r²SCAN+rVV10 with PBEsol's Born charges and ε∞ run on perovskite-phase BaZrO3 with Hf occupying 2 of the Zr sites in 8 formula units, one quasi-random cell, stress-free, space group Cmcm, pseudocubic axes a ≤ b ≤ c, single domain at 0 K and fixed strain (remark: this method missed its lab check; its symmetry isn't settled) finished: lowest principal static permittivity = 45.2, middle principal static permittivity = 45.6, highest principal static permittivity = 45.6
r²SCAN+rVV10 with PBEsol's Born charges and ε∞ run on rs-CaO (16-f.u. supercell, 2 Ca replaced with Ba), one quasi-random cell, stress-free, space group Fmmm, pseudocubic axes a ≤ b ≤ c, single domain at 0 K and fixed strain (remark: this method missed its lab check) finished: lowest principal static permittivity = 19.2, middle principal static permittivity = 21.9, highest principal static permittivity = 23.0
DFT-LDA run on rs-BaO (16-f.u. supercell, 1 Ba replaced with Ca), SG R3m, relaxed to stress = 0, apc ≤ bpc ≤ cpc, 1 domain, 0 K, const. strain (remark: the same calculation in r2SCAN+rVV10 missed its lab check; the cell is polar, so this may be a frozen ferroelectric's response) finished: lowest principal static permittivity = 54.2, middle principal static permittivity = 63.1, highest principal static permittivity = 63.1
GGA-PBEsol run on Zn/F co-substituted rutile TiO2 (1 Ti-site Zn and 2 O-site F per 16 f.u.), most stable configuration found, fully relaxed cell, monoclinic Cm, parent rutile axes with a ≤ b, monodomain, constant strain, T = 0 K (remark: the same calculation in r2SCAN+rVV10 missed its lab check; functionals disagree on whether it's polar; the cell is polar, so this may be a frozen ferroelectric's response; undoped rutile TiO2 comes out much too soft) finished: lowest principal static permittivity = 270, middle principal static permittivity = 282, highest principal static permittivity = 491
DFT-LDA run on perovskite SrTiO3 with 2 Bi for Sr and 2 Sc for Ti in 8 formula units, one quasi-random cell, stress-free, space group Cc, pseudocubic axes a ≤ b ≤ c, single domain at 0 K and fixed strain (remark: the same calculation in r2SCAN+rVV10 missed its lab check; the cell is polar, so this may be a frozen ferroelectric's response; omits the quantum motion that keeps real SrTiO3 non-polar) finished: lowest principal static permittivity = 35.2, middle principal static permittivity = 51.7, highest principal static permittivity = 98.0
DFT-LDA run on perovskite-phase SrZrO3 with Sn occupying 4 of the Zr sites in 8 formula units, one quasi-random atomic arrangement, lattice vectors frozen at their stress-free values, symmetry P-1, pseudo-cubic axes a, b, c from shortest to longest, one domain at 0 K (remark: the same calculation in r2SCAN+rVV10 missed its lab check) finished: lowest principal static permittivity = 20.1, middle principal static permittivity = 22.2, highest principal static permittivity = 23.4
GGA-PBEsol run on Ruddlesden-Popper Sr5Ti4O13 with 1 Zr for Ti in 2 formula units, stress-free, space group P1, the ideal Ruddlesden-Popper cell's axes a ≤ b, single domain at 0 K and fixed strain (remark: the same calculation in r2SCAN+rVV10 missed its lab check; functionals disagree on whether it's polar; the cell is polar, so this may be a frozen ferroelectric's response) finished: lowest principal static permittivity = 59.6, middle principal static permittivity = 260, highest principal static permittivity = 341